Calculated properties

Cd₃MgS₄ (I4̄2m, No. 121)
functional: r²SCAN
shear modulus: 18 GPa
Young's modulus: 49 GPa

VAlO₄ (P1̄, No. 2)
functional: r²SCAN, at 300 K with vibrations
volume at 300 K with vibrations by r2SCAN: 11.89 Å³ per atom

CuLu₃O₆ (P1̄, No. 2)
functional: r²SCAN+U
computed band gap: 0.57 eV

Zn₃MgS₄ (P4̄3m, No. 215)
functional: G0W0 from r²SCAN (with r²SCAN's spin-orbit coupling added)
computed least direct gap by G0W0 with spin-orbit coupling: 4.00 eV
computed excess of the least direct gap over the band gap by G0W0 with spin-orbit coupling: 0.00 eV

SnZrO₄ (Cmmm, No. 65)
functional: HSE06
computed least direct gap: 3.96 eV
computed band gap with spin-orbit coupling: 3.96 eV
density: 6.10 g/cm³
energy above competing phases: 35 meV/atom

Zr₃HfO (Pm3̄m, No. 221)
functional: r²SCAN with the coupling to phonons
Sommerfeld coefficient γ in r2SCAN: 11.38 mJ/(mol K²)

Ti₅CaSr₂Ba₂O₁₅ (Pm, No. 6)
functional: r²SCAN
electronic permittivity by r2SCAN: 5.39

InBaO₃ (Pm3̄m, No. 221)
functional: r²SCAN
net magnetic moment: 0.20 μB per atom

CaNb4O10 (P1)
functional: HSE06
computed least direct gap: 1.00 eV

Na₂Se₂O₇ (P1̄, No. 2), temperature: 300
functional: HSE06
lattice thermal conductivity along c at 300 K by the Boltzmann equation in HSE06: 0.88 W/(m K)

Ca11Fe2N10 (Cm)
functional: Boltzmann equation in the hybrid HSE06
remark: without scattering by spins
ratio of the best direction's lattice thermal conductivity to the worst's at 300 K by the Boltzmann equation in HSE06: 1.79
lattice thermal conductivity in its worst direction at 300 K by the Boltzmann equation in HSE06: 2.02 W/(m K)
mean lattice thermal conductivity in HSE06 at 300 K: 2.71 W/(m K)

CaCu9Cd2 (P4/mbm)
functional: r²SCAN
density: 8.02 g/cm³
energy above competing phases: 17 meV/atom
cohesive energy: 3.35 eV/atom
states at Fermi level: 0.37 per eV per atom